Calculated properties

Fe4Pt4Ni [I4/mmm], at 8 GPa by HSE12 => net magnetization 1.76 μB per atom